First-principles data

Cd₃SeS₂ [#36] by QSGW => smallest direct gap from quasiparticle self-consistent GW 2.77 eV